DFT results

Sr4GeSn [R-3m]; r2SCAN; reciprocal of the direction-averaged inverse hole effective mass: 0.624 m_0; isotropic shear modulus μ (Hill approximation): 18.04 GPa; Young's modulus (Voigt–Reuss–Hill average): 44.64 GPa; C11: 50.56 GPa; C12: 15.66 GPa
rhombohedral Ti₂PtNiGe₂ [R3m]; PBEsol; reciprocal of the direction-averaged inverse hole effective mass: 1.028 m_0; isotropic shear modulus μ (Hill approximation): 73.43 GPa; Young's modulus (Voigt–Reuss–Hill average): 191.4 GPa; C11: 263.3 GPa; C12: 115.0 GPa